Calculated properties

- AlSiTe3 (R-3), gap: HSE06, wavelength: 589, thickness: 500: r²SCAN+rVV10 computed Kane energy parameter of the lowest vertical band-to-band transition 0.12 eV